First-principles data

PBEsol run on Ta4CN (P312) finished: mean atomic volume = 13.4 Å³ per atom